DFT results

According to a model fitted to full electron-phonon transport (PBEsol, on bands fitted to HSE06's, with spin-orbit coupling), Cs3Ag3P2 [R-3m, rhombohedral] has a highest direction-averaged hole power factor (PF), modeled by a fit to full matrix elements of 3.7 μW/(cm K²).
At the a model fitted to full electron-phonon transport (PBEsol, on bands fitted to HSE06's, with spin-orbit coupling) level, defect chalcopyrite CdGa2Se4 [I-4, tetragonal] shows a highest direction-averaged hole power factor (PF), modeled by a fit to full matrix elements of 5.2 μW/(cm K²).
At the a model fitted to full electron-phonon transport (PBEsol, on bands fitted to HSE06's, with spin-orbit coupling) level, Rb3Ag3P2 [R-3m, rhombohedral] shows a highest direction-averaged hole power factor (PF), modeled by a fit to full matrix elements of 6.9 μW/(cm K²).